Calculations on a freestanding 1.19-nm-thick (101)-oriented thin film of moly disilicide (space group I4/mmm) (conduction along [010] at 300 K, slab of 12 atomic layers cleaved to leave Si 0.99 Å above the underlying Mo plane on each face, ordered array of 7.4 Cl adatoms per nm² on the upper face) with RPBE on rescaled r2SCAN geometries (remark: not checked against measurements; the adsorbed atoms are so close that they probably repel and overlap) yield a G_ball/W (ΔE_F = -0.2 eV) of 5.76 G₀/nm, a G_ball/W (ΔE_F = -0.1 eV) of 5.27 G₀/nm, a G_ball/W (ΔE_F = +0.1 eV) of 3.88 G₀/nm and a G_ball/W (ΔE_F = +0.2 eV) of 3.44 G₀/nm.
With ωB97M-V/SMD//B3LYP-D4, we obtain for the aqueous oxidation of the Ga-As bond of Ga(OH)2(H2O)-AsH2 (a cluster model of GaAs) by H2O2 with H3O⁺ (3 further explicit waters, etchant at 1 mol/L, its parts already together, multistep oxidation) (remark: this method missed its lab check; probably too high, as this functional overestimates saddles with a long O-O bond; the metal has fewer neighbors than in many solids, so may react far more easily than its film; the metal may hold too few waters; ωB97M-V's barriers on metals are below measured ones) a gas-phase electronic contribution to the activation free energy at 25 °C of 110.8 kJ mol⁻¹, a solvation contribution to the Gibbs free energy of activation (implicit solvent, 25 °C) of 10.8 kJ mol⁻¹, a ZPE part of the Gibbs barrier (25 °C) of -12.4 kJ mol⁻¹ and an entropic contribution (−TΔS‡) to the Gibbs free energy of activation at 25 °C of -6.2 kJ mol⁻¹.
Calculations on In_Hf–In_Hf in monoclinic hafnium(IV) oxide (charge -1, spin 1/2, about C1 symmetry, nucleus: O with 2 Hf at 2.01 to 2.04 Å and 1 In at 2.22 Å, 2.74 Å from the atom with the most spin) with HSE06 (remark: this charge is never the stable one) yield a net p-electron spin within the atom's projector augmented-wave sphere of 0.031 electrons.
Calculations on the reaction Ru(cymene)(chd)* → Ru(cyclo[CH2CHCHCHCHCH])(cymene)* + H* on Ru(0001) precovered with 5.7 CO per nm² (1.59 nm² cell, chd: 1,3-cyclohexadiene, cymene: p-cymene) with harmonic transition-state theory on optB88-vdW//rev-vdW-DF2 (remark: the same calculation in rev-vdW-DF2 missed its lab check on clean surfaces' barriers; may be too fast, as any rise to the separated fragments isn't counted) yield a log10(k_f/s⁻¹) at 200 °C of 6.4, a log10(k_f/s⁻¹) at 300 °C of 7.6 and a log10(k_f/s⁻¹) at 400 °C of 8.5.